non-polar Pbcn phase of HfO₂ with 12.5% of the cations replaced by Lu and 12.5% by Nb, no applied stress, one SQS realization with cell contents Hf₂₄Lu₄Nb₄O₆₄ / r2SCAN+rVV10 / volume per cation site: 36.57 Å³
Pca2₁ HfO₂ with In on 3.12% and Nb on 3.12% of the cation sites, stress-free, one SQS (Hf₃₀InNbO₆₄), homogeneous switching, polar layers become spacers and spacers become polar / r2SCAN+rVV10 / volume per cation site (at the transition state): 35.17 Å³ / calculated band gap (at the transition state): 3.99 eV
HfO₂ in space group Pca2₁ (No. 29), in-plane cell vectors of the polar phase's (111) plane scaled by +3% biaxial strain, own orientation of lowest energy / r2SCAN+rVV10 / volume per cation site: 34.27 Å³ / mean in-plane stress (positive if tensile): 9.4 GPa
Ga-doped polar orthorhombic Hf₀.₅Zr₀.₅O₂ (Pca2₁) with Ga on 12.5% of cation sites and charge-compensating vacancies on 3.12% of O sites, (111) film, +2% epitaxial strain, one Hf₁₄Zr₁₄Ga₄O₆₂ SQS supercell / r2SCAN+rVV10 (remark: the polar phase is strongly distorted) / volume per cation site: 33.98 Å³ / mean polar displacement of the anions from their fluorite sites: 0.155 Å / mean in-plane stress (positive if tensile): 4.6 GPa
vacancy-compensated Lu-doped ZrO₂ (monoclinic, P21/c) with 6.25% Lu on cation sites and 1.56% vacancies on O sites, on a (001) polar-phase template at +2% epitaxial strain, in its own energetically favored orientation, one Zr₃₀Lu₂O₆₃ quasirandom configuration / r2SCAN+rVV10 / volume per cation site: 35.45 Å³ / mean in-plane stress (positive if tensile): 0.0 GPa
magnesium-doped wurtzite ZnO (50% of cation sites), (0001) film, +2% epitaxial strain, one Zn₂₄Mg₂₄O₄₈ SQS supercell / r2SCAN+rVV10 / volume per cation site: 23.72 Å³ / c/a ratio: 1.508 / mean internal parameter u: 0.3987 / mean in-plane stress (positive if tensile): 3.4 GPa
wurtzite AlN with La on 8.33% of the cation sites, (0001) film at 0% biaxial strain, one quasi-random Al44La4N48 cell, lowest unconstrained path found for polarization reversal in 48 formula units / r2SCAN+rVV10 / volume per cation site (at the transition state): 22.81 Å³ / c/a ratio (at the transition state): 1.639 / calculated band gap (at the transition state): 3.36 eV
Ni-doped polar orthorhombic Hf₀.₅Zr₀.₅O₂ (Pca2₁) with Ni on 9.38% of cation sites and charge-compensating vacancies on 4.69% of O sites, 0 GPa, one Zr₁₅Hf₁₄Ni₃O₆₁ quasirandom supercell, spatially uniform +P to −P switching, cross-plane oxygen motion through Pbcm / r2SCAN+rVV10 / volume per cation site (at the transition state): 32.49 Å³ / calculated band gap (at the transition state): 1.80 eV